Computed values

At the r2SCAN meta-GGA level, HfTi₂IrSi₄ (space group Pm) (+2.4% biaxial (001) strain at constant perpendicular cell length) (remark: doubtful) shows an energy relative to the unstrained cell of 19.76 meV/atom.
At the PET-MAD-S 1.6 (machine-learned potential) level, RuRh (space group C2/m) (-0.8% biaxial strain in the (100) plane) shows an energy relative to the unstrained cell of 3.414 meV/atom and a mean in-plane stress, positive in tension of -5.050 GPa.
At the GFN1-xTB (tight binding) level, Ge₂Si₃ (space group C2/m) (under biaxial strain of +1% in the (001) plane) shows an energy relative to the unstrained cell of 1.951 meV/atom and a mean in-plane stress, positive in tension of 1.354 GPa.
According to PBE+D3, Hg4SeTe3 (space group P-43m) (-1.2% uniaxial strain along [111]) has an energy relative to the unstrained cell of 0.454 meV/atom and a uniaxial stress, positive in tension of -0.482 GPa.
At the SevenNet-l3i5 (machine-learned potential) level, a sheet of Y2C2IBr (+3% uniaxial strain in its plane, at right angles to a shortest lattice vector) shows an energy relative to the unstrained cell of 2.555 meV/atom and a uniaxial stress, positive in tension of 1.156 N/m.
At the DFT (PBEsol) level, wurtzite BeSe (+3% biaxial (0001) strain at constant perpendicular cell length) shows an energy relative to the unstrained cell of 17.61 meV/atom and a mean in-plane stress, positive in tension of 5.298 GPa.
According to DFT (PBE), SnGeSi₄N₈ (space group Pm) (under biaxial strain of +1.6% in the (001) plane) (remark: doubtful) has an energy relative to the unstrained cell of 5.794 meV/atom.
At the revPBE+D3(BJ) level, Ba₂AgSb (space group Fm3̄m) (+2.25% shear, axes [110] and [001]) shows an energy relative to the unstrained cell of 1.255 meV/atom and a shear stress of 0.508 GPa.
According to PET-MAD-S 1.6 (machine-learned potential), a 2D form of NbSeI₂ (biaxially strained in plane by +1.2%) has an energy relative to the unstrained cell of 2.103 meV/atom and a mean in-plane stress, positive in tension of 0.553 N/m.
At the PBE+D3(BJ) level, BiSb3Te6 (space group R3m) (-3% biaxial strain in the (0001) plane) shows an energy relative to the unstrained cell of 13.75 meV/atom and a mean in-plane stress, positive in tension of -2.193 GPa.
According to PET-MAD-S 1.6 (machine-learned potential), LaNi₂P₂ (space group I4/mmm) (-1% uniaxial deformation along [110]) (remark: doubtful: it relaxed to a cell whose proportions differ from the given one's by over 8%) has an energy relative to the unstrained cell of 0.751 meV/atom and a uniaxial stress, positive in tension of -1.480 GPa.
According to SevenNet-l3i5 (machine-learned potential), Si2GeSn (space group P3m1) (+2.4% biaxial strain in the (11-20) plane) has an energy relative to the unstrained cell of 9.259 meV/atom and a mean in-plane stress, positive in tension of 2.420 GPa.
According to MACE-MPA-0+D3(BJ) (machine-learned potential), Al7As4Sb3 (space group R3m) (-4.5% biaxial strain in the (0001) plane, other dimensions held) has an energy relative to the unstrained cell of 59.39 meV/atom and a mean in-plane stress, positive in tension of -9.213 GPa.
According to SevenNet-0 (machine-learned potential), La₂YAl₃O₉ (space group Cmmm) (+2.4% biaxial (001) strain at constant perpendicular cell length) has an energy relative to the unstrained cell of 16.44 meV/atom and a mean in-plane stress, positive in tension of 9.639 GPa.
At the DFT (PBE) level, BaSrTi2O6 (space group Fm-3m) (+1.5% biaxial strain in the (001) plane) shows an energy relative to the unstrained cell of 5.253 meV/atom and a mean in-plane stress, positive in tension of 4.569 GPa.
According to DFT (PBEsol), GaAlN₂ (space group P3m1) (-1% uniaxial deformation along [11̄00]) has an energy relative to the unstrained cell of 1.069 meV/atom and a uniaxial stress, positive in tension of -3.034 GPa.
According to PET-OMAD-S (machine-learned potential), PdAuSn₈ (space group C222) (under biaxial strain of -2% in the (001) plane) has an energy relative to the unstrained cell of 5.946 meV/atom and a mean in-plane stress, positive in tension of -2.043 GPa.
According to PET-OMat-S (machine-learned potential), tetragonal NiZn (+3% uniaxial deformation along [100], cell otherwise fixed) has an energy relative to the unstrained cell of 6.836 meV/atom and a uniaxial stress, positive in tension of 5.806 GPa.
At the EAM (force field) level, Ag₃Pt (space group Pm3̄m) (+2.25% biaxial (001) strain at constant perpendicular cell length) shows an energy relative to the unstrained cell of 13.20 meV/atom and a mean in-plane stress, positive in tension of 5.383 GPa.
At the MACE-MPA-0 (machine-learned potential) level, Pd6GeSi2 (space group P-6) (+1.5% biaxial strain in the (0001) plane) shows an energy relative to the unstrained cell of 2.429 meV/atom and a mean in-plane stress, positive in tension of 1.651 GPa.
At the Tersoff (force field) level, Ge₃Si₁₃ (space group Cm) (+2% uniaxial deformation along [100], cell otherwise fixed) shows an energy relative to the unstrained cell of 4.622 meV/atom and a uniaxial stress, positive in tension of 3.564 GPa.
At the PET-OMat-S (machine-learned potential) level, TiSn₃S₄Se₄ (space group C2/m) (+1.2% uniaxial deformation along [001]) shows an energy relative to the unstrained cell of 0.670 meV/atom and a uniaxial stress, positive in tension of 0.720 GPa.
According to PET-OMat-S (machine-learned potential), W₂MoC₃ (space group P6̄m2) (+2% uniaxial deformation along [112̄0], cell otherwise fixed) has an energy relative to the unstrained cell of 8.137 meV/atom and a uniaxial stress, positive in tension of 12.27 GPa.
At the rigid-ion Morse (force field) level, MgZnO2 (space group Pm) (-1.5% biaxial strain in the (001) plane) shows an energy relative to the unstrained cell of 2.135 meV/atom and a mean in-plane stress, positive in tension of -1.883 GPa.